Calculated properties

With DFT-PBEsol, we obtain for a Na dopant on a Si site (NaSi) in orthorhombic beryllium silicon nitride (substituted fraction x = 1/8) a substitution energy of 9.44 eV.
Calculations on Lu5ScZn5Si (space group Cmm2) with DFT-r2SCAN yield a formation energy of -0.43 eV/atom.
Calculations on the (010) face of Ti2NbMo3 (space group Amm2) (8.7 Å thick layer) with r2SCAN+SOC yield a density of states within about 0.2 eV of the Fermi level of 1.219 states/eV per atom.
With r2SCAN+SOC, we obtain for Rh substituting for Mg in zinc-blende MgSe (space group F-43m) (12.5% Rh) a net spin moment of the cell of 2.988 μB, a largest spin moment on one atom of 1.891 μB and a largest orbital moment on one atom, in size of 0.197 μB.
With DFT-PBEsol, we obtain for the (100) face of Sn5SSe4 (space group C2/m) (18.1 Å thick layer) (remark: doubtful: the cells may differ in a second way, such as a distortion that only some of them made, so their differences needn't come from the stated change) a work function of 4.40 eV.
Calculations on V3MnGa2C2 (space group P3m1) with DFT-HSE06 yield a density of states within about 0.4 eV of the Fermi level of 0.327 states/eV per atom, a spin polarisation near the Fermi level of -18.63 % and a largest spin moment on one atom of 3.373 μB.
Calculations on the (001) face of Zr5Se4 (space group I4/m) (7.2 Å thick layer) with DFT-PBEsol yield a density of states within about 0.2 eV of the Fermi level of 0.832 states/eV per atom.
Calculations on Mg2Al2Se3Te2 (space group P-3m1) with HSE06+D3(BJ) yield a calculated widest gap near the Fermi level of 2.596 eV and a calculated gap between filled and empty levels of 2.596 eV.
Calculations on As substituting for P (site 3 of 5) in Mo8P5 (space group Pm) (1 in 10) with DFT-HSE06 (remark: doubtful: it includes the strain energy of another functional's geometry) yield a substitution energy of 1.27 eV.
Calculations on As substituting for Si in TiRuSi (space group Pnma) (1 in 8) with DFT-r2SCAN yield a density of states within about 0.4 eV of the Fermi level of 0.474 states/eV per atom.
Calculations on the (10-10) surface of ScV2B6 (space group P6/mmm) (4.5 Å film) with r2SCAN+D3(BJ)-ATM yield a work function of 5.32 eV.
Calculations on a Mn dopant on a Cr site (MnCr) (site 2 of 2) in Cr4GeSe8 (space group R-3m) (substituted fraction x = 1/8) with DFT-r2SCAN yield a lattice constant a of 7.196 Å, a lattice constant c of 19.22 Å, a mean distance from the doped site to its 6 nearest neighbours of 2.499 Å and a change in volume per atom of 0.507 %.
With r2SCAN+rVV10, we obtain for a 2D slab of MnCoNiSe3 (space group P21/m) (1-layer-thick film) (remark: doubtful) a cleavage energy of 0.40 J/m2.
Calculations on the (110) face of Fe2Ir5Ni2 (space group C2/m) (10.6 Å thick layer) with DFT-HSE06 (remark: not the ground state) yield a density of states within about 0.2 eV of the Fermi level of 0.496 states/eV per atom, a spin polarisation near the Fermi level of -23.75 % and a largest spin moment on one atom of 3.534 μB.
Calculations on a Ca dopant on an Y site (CaY) in Mg3Y2Cu (space group R-3m) (substituted fraction x = 1/8) with DFT-PBEsol yield a density of states within about 0.4 eV of the Fermi level of 0.899 states/eV per atom.
Calculations on the (010) face of Na6CdGe2 (space group C2/m) (7.8 Å thick layer) with DFT-PBEsol yield a surface energy of 0.45 J/m2.
Calculations on a Zr dopant on a Hf site (ZrHf) (6-fold site) in Ti2Ni-type Hf2Rh (substituted fraction x = 1/16) with HSEsol yield a density of states within about 0.4 eV of the Fermi level of 0.628 states/eV per atom.
Calculations on the (100) surface of PtNi8 (space group I4/mmm) (15.0 Å film) with DFT-PBEsol yield a mean distance to the nearest neighbour of 2.416 Å, a distance between the film's outermost nuclei of 13.52 Å and a shortest distance between two atoms of 2.336 Å.
Calculations on sigma-Ni2P2O7 (space group P21/c) with DFT-PBEsol (remark: not the ground state) yield a net magnetic moment of 0.36 μB/atom.
Calculations on Au4Ag3Sn2 (space group C2/m) with DFT (LDA) yield a density of states within about 0.2 eV of the Fermi level of 0.252 states/eV per atom.
Calculations on a neutral Br vacancy defect (VBr) (next to 4 Na) in Rb2Na3Br5 (space group C2/m) (30-atom simulation cell) with r2SCAN+rVV10 yield a net spin moment of the cell of 1 μB and a largest spin moment on one atom of 0.054 μB.
With DFT-HSE06, we obtain for a neutral H interstitial defect (H_i) in KLaIn2Cl6 (space group R3) (30-atom simulation cell) a calculated widest gap near the Fermi level of 2.078 eV, a calculated gap between filled and empty levels of 1.493 eV and a net spin moment of the cell of 1 μB.
With DFT-PBEsol, we obtain for the (100) face of Fe2Co5Si (space group Pbam) (9.6 Å thick layer) a density of states within about 0.2 eV of the Fermi level of 0.855 states/eV per atom, a spin polarisation near the Fermi level of -30.08 % and a largest spin moment on one atom of 2.937 μB.
Calculations on an As dopant on a S site (AsS) (site 4 of 4) in RbSbS2 (space group P-1) (substituted fraction x = 1/16) with vdW-DF2 yield a net spin moment of the cell of 1.003 μB.
Calculations on a neutral Mg vacancy in Mg2Sc3Ag (space group P4/mmm) (24-atom cell, from the pure elements) with DFT-r2SCAN yield a formation energy of 1.88 eV.
With HSE12s, we obtain for the (111) face of Rh3Ga (space group Pm-3m) (10.9 Å thick layer) a calculated band gap of 0.00 eV.
With PET-OMAD-S (machine-learned potential), we obtain for the (110) face of MgRh2Al (space group P4/mmm) (6.4 Å thick layer) a surface energy of 1.96 J/m2.
With MS0, we obtain for the (100) face of ZrAsS (space group Immm) (8.9 Å thick layer) a density of states within about 0.2 eV of the Fermi level of 0.117 states/eV per atom.
Calculations on Ca3Ag2 (space group P4/mbm) with DFT-r2SCAN yield a formation energy of -0.26 eV/atom.
Calculations on a neutral Ta vacancy in TaIr5 (space group Cmmm) (36-atom cell) with DFT-PBEsol yield a density of states within about 0.4 eV of the Fermi level of 0.784 states/eV per atom.
Calculations on a 2D slab of Sb3Se4 (space group R-3m) (1-layer-thick film) with DFT (LDA) (remark: doubtful) yield a work function of 4.64 eV.
With DFT-r2SCAN, we obtain for a Hf dopant on a Sc site (HfSc) in Cs2ScCl5 (space group P4/mmm) (substituted fraction x = 1/4) a substitution energy of 2.30 eV.